## amorphous 1:1:2 indium-gallium-zinc oxide, O atom (bonded to 1 In, 1 Ga and 2 Zn at 1.87 to 2.18 Å), pristine structure from quench run 7
LAK on r²SCAN geometries results
remark: such values missed their lab check; a learned potential made the glass
¹⁷O quadrupolar coupling constant C_Q: -2.93 MHz